Computed values

Sn at the coincidence interface of Mo(110) with Al-terminated α-Al2O3(0001), one solute atom per 0.77 nm², matched at 11:4 surface cells, rotated by 7.1°, Al2O3 strained by 2.4% and -3.9%; RPBE (remark: the same calculation in r2SCAN missed its lab check; an idealized interface, with no sites tried inside the Al2O3; the cell's two interfaces act on each other across the thin layer); ΔW_sep per solute atom (Rice-Wang), solute on the Mo fracture surface, negative for embrittlement: -1.80 eV
amorphous mixed oxide of indium, gallium and zinc in the atomic proportions 10:1:1, O atom (bonded to 4 In; to 3 In without the defect; 2.52 Å from the defect) at interstitial H (charge -1; as H on metal; nearest metals In at 1.8 Å, In at 1.9 Å, Ga at 3.1 Å, Ga at 3.3 Å and In at 3.3 Å); DFT-r2SCAN (remark: not checked against measurements; a learned potential made the glass; usually not the lowest form at this charge; includes a lasting rearrangement of the glass; without the cell's charged background, about 0.2 eV higher per unit of positive charge; with the core hole its sign may differ); initial-state O 1s core-level shift (CLS) from the mean O binding energy in the defect-free film: -0.24 eV; O 1s binding energy shift without final-state effects, relative to the same atom in the absence of the defect: 0.03 eV
bare Cu(111), surface Cu atom (bonded to 9 Cu, and to N of the adsorbate; 0.3 Å above the adsorbate-free surface's top heavy atom) beside intact adsorbed SiMe3(NMe2), coverage 1.14 per nm²; r2SCAN on r2SCAN+rVV10 geometries; Q_Bader of Cu (ground state): 0.14 e; atoms-in-molecules (AIM) charge on Cu with the core vacancy present and its charge counted: 0.63 e
dimerized Si(100) (2×1) with a monolayer of H, one on each dimer atom, surface Si atom (bonded to 3 Si, and to N of the adsorbate; level with the adsorbate-free surface's top heavy atom) beside the adsorbed product of the step Si-H* + HfCp(NMe2)3 → Si-NMe2* + HfH(C5H5)(NMe2)2, coverage 0.85 per nm²; r2SCAN+rVV10 (remark: the product may have lower forms); min. Si-Si bond distance: 2.36 Å; Si-Si bond length (max): 2.41 Å; distance from surface Si to the bonded N atom of the adsorbate: 1.73 Å